We ran rev-vdW-DF2//r2SCAN+rVV10 on the reaction O-H* + HfCp(OMe)3 → O-Hf(OMe)3* + CpH (HfCp(OMe)3 = (cyclopentadienyl)trimethoxohafnium) on amorphous SiO2 with 4.1 OH per 100 Å² of surface (slab cell with a surface area of 1.45 nm²) (remark: r2SCAN+rVV10 missed its lab check on barriers; one patch of a glass that a learned potential made; the reference surface relaxed to a lower form; the slab has a lower form) and found that its saddle-point energy relative to the isolated reactants is -0.16 eV.
We ran PBE0-D3(BJ) on the gas-phase reaction Li(EtCp) → Li + EtCp (remark: not checked against measurements) and found that its ΔH_diss(298 K) of the bond is 331.0 kJ mol⁻¹ and its ΔrS(298 K, 1 bar) is 136 J/(mol K).
When an O atom (neighbours Ga at 1.80 Å (which has 4 O), Ga at 1.92 Å (5 O), In at 2.05 Å (6 O); 3.41 Å from the defect) at an O vacancy (charge +2; the missing O was bonded to 2 Ga and 1 Zn; nearest metals Ga at 2.3 Å, Zn at 2.6 Å, Ga at 3.0 Å, Ga at 3.4 Å and Zn at 3.4 Å) in amorphous-phase InGaZnO4 (broadening = 1 eV, energy calibrated to expt. ZnO peak) is calculated with LAK with a full core hole on r2SCAN geometries (remark: not checked against measurements; a learned potential made the glass), the O K-edge σ_abs at peak 1 of 2 is 1.01 Mb and the σ_peak (O K-edge, 2nd of 2 peaks) is 1.05 Mb.
When the second transition state in the aqueous cleavage of the Si-O bond of Si(OH)3-OAl(OH)3⁻ (a cluster model of a silicate of Al) by HF2⁻ (3 further explicit waters, etchant at 1 mol/L, associative path; at this point: 2 H transfers) is calculated with B3LYP-D4/C-PCM (remark: continuum solvation is poor at so high a charge), the distance between the central Si and the leaving O is 1.732 Å and the imaginary frequency magnitude is 691 1/cm.
When the gas-phase dissociation SH(NEtMe)⁺ → S(NEtMe) + H⁺ is calculated with ωB97M-V//ωB97X-D3(BJ) (remark: not checked against measurements), the dissociation energy at 0 K is 8.70 eV.
When cobalt incorporated on the zinc sublattice in wurtzite ZnO (ground-state structure at each charge state q) is calculated with DD-r2SCAN (remark: not checked against measurements), the relaxation volume (charge state +1, electron reservoir at the VBM) is 1.1 Å3, the relaxation volume in charge state +1 with the Fermi level at the conduction band minimum is 3.5 Å3, the ∂E^f/∂ε_biax, (001) plane, tensile ε > 0, q = +1, EF = VBM is -28 meV/%, the rate of change of the formation energy with uniaxial-stress tensile strain along [100], q = +1, Fermi energy at the valence band edge, lowest value over orientations is -11 meV/% and the max. dE_f/dε over orientations (uniaxial stress ∥ [100], tensile ε > 0, q = +1, EF = E_VBM) is -1 meV/%.
When the etch step *NbCl2 + *Cl → NbCl3(g) (the Nb is an adatom, and takes Cl from the terrace) on Nb(110) with 4.9 Cl per nm² on its terrace (1.23 nm² cell) is calculated with RPBE//r2SCAN+rVV10 (remark: not checked against measurements; the saddle may be that of another motion), the energy barrier is 0.48 eV and the backward barrier from the adsorbed product state is 0.28 eV.
We ran PBE0-D3(BJ)/SMD//B3LYP-D4 on the breaking of the Si–H bond in SiH2F-H by aqueous OH⁻ (3 added explicit waters, c(etchant) = 1 mol/L, along the associative path) (remark: this method missed its lab check) and found that its ΔG(separated reactants → reactant complex) at 25 °C is 33.1 kJ mol⁻¹, its G(adduct intermediate) − G(separated reactants) at 25 °C is -18.2 kJ mol⁻¹, its Gibbs energy ΔG of the second TS (silicon–hydrogen bond cleavage and 2 hydrogen transfers) relative to the separate reactants at 25 °C is 30.2 kJ mol⁻¹ and its ΔG(separated reactants → product complex) at 25 °C is -93.4 kJ mol⁻¹.
When the reaction CH2NH* → CH2* + NH* on Si-terminated MnP-type RhSi(011) (axes b < a < c) is calculated with rev-vdW-DF2 (remark: this method missed its lab check), the energy barrier for the surface reaction from the adsorbed initial state is 1.57 eV and the ETS relative to the gas-phase reactant is 0.07 eV.
When an extra Cu atom in amorphous Y2Si2O7 (Fermi level at mid-gap) is calculated with DFT (r2SCAN) (remark: not checked against measurements; a learned potential made the glass), the charge state with the lowest formation energy is 1 e.
We ran DFT (r2SCAN) on an O atom (bonded to 2 In and 1 Ga; 2.98 Å from the defect) at an O vacancy (charge 0; the missing O was bonded to 2 In and 1 Ga; nearest metals Ga at 1.6 Å, In at 2.0 Å, In at 2.2 Å, Ga at 3.0 Å and In at 3.5 Å) in amorphous In-Ga-O with In:Ga = 3:1 (remark: not checked against measurements; a learned potential made the glass; with the core hole its sign may differ) and found that its initial-state chemical shift of the O 1s binding energy from its mean in the defect-free film is 0.01 eV and its change in the atom's initial-state O 1s binding energy on introducing the defect is 0.18 eV.
We ran harmonic transition-state theory on r2SCAN+rVV10//rev-vdW-DF2 on the reaction of adsorbed N2H4 with adsorbed Br to give adsorbed NH2NH and adsorbed HBr on Mo(110) pre-covered with 5.3 Br atoms per nm² (lateral cell area: 1.12 nm²) (remark: the same calculation in rev-vdW-DF2 missed its lab check on clean surfaces' barriers; the layer rearranges into a higher form than its reference, and a lower one may exist) and found that its log10 of the backward rate constant in site⁻¹ s⁻¹ at 300 °C and unit coverages is 6.6.
We ran r2SCAN+rVV10 on the etch step (*Ge)2(*GeCl)GeCl + H(g) → (*Ge)2GeHCl + *GeCl• (H• breaking the Ge-Ge dimer bond) on Ge(100)-(2×1):Cl with one Cl on each dimer atom (A = 1.28 nm² per surface cell) (remark: not checked against measurements) and found that its reaction energy with the separated reactants as the zero of energy is -1.46 eV.
When the reaction [C6H13S]* + MoO2Cl2 → Cl* + [C6H13S]MoO2Cl at a full inhibitor layer of hexanethiol (bound by HexSH → C6H13S* + ½ H2; 5.6 per nm²) on clean TiN(100) (1.78 nm² supercell, gas pressure 10 Pa) is calculated with transition-state theory on rev-vdW-DF2//r2SCAN+rVV10 (remark: not checked against measurements; from a constrained structure, not a true saddle; its electronic state is in doubt; other bonds change too; the top may be a constrained point on the way into the layer; with estimated vibrations), the log10 of the net turnover frequency in s⁻¹ at 250 °C, neglecting competing reactions is -20.0, the log10 of the net turnover frequency in s⁻¹ at 400 °C, neglecting competing reactions is -16.0 and the log10 of the net turnover frequency in s⁻¹ at 550 °C, neglecting competing reactions is -13.4.
We ran B2GP-PLYP-D3(BJ)//ωB97X-D3(BJ) on gaseous CFClI (name: chlorofluoroiodomethyl radical) (remark: not checked against measurements) and found that its vertical ionization energy is 8.58 eV, its VEA is 0.84 eV, its adiabatic electron affinity (AEA) is 2.22 eV and its vertical electron detachment energy of the anion is 3.29 eV.
We ran transition-state theory on r2SCAN+rVV10 on the reaction Hf-O + HF → Hf-F + H-O of one molecule with one Hf-O bond in vitreous Hf2Si2O5N2 (single bond of length 2.04 Å chosen for a low saddle-point energy, nearest neighbours 2 N and 3 O for the attacked Hf and 3 Hf for the leaving O, angles to the bond at the latter 100° and 143°) (remark: not checked against measurements; a learned potential made the glass; the search is unsure in glasses with a metal; rough, as the saddle's unstable mode wasn't resolved; the attacked bond doesn't fully break; no tunnelling or back reaction) and found that its log10(k/s⁻¹) at 400 °C, with the molecule already next to the bond is 11.6, its base-10 logarithm of the per-bond reaction rate in s⁻¹ under equilibrium with the gas phase (p = 1 bar, T = 400 °C) is 11.1, its log10(k/s⁻¹) at 900 °C, with the molecule already next to the bond is 11.9 and its base-10 logarithm of the per-bond reaction rate in s⁻¹ under equilibrium with the gas phase (p = 1 bar, T = 900 °C) is 9.0.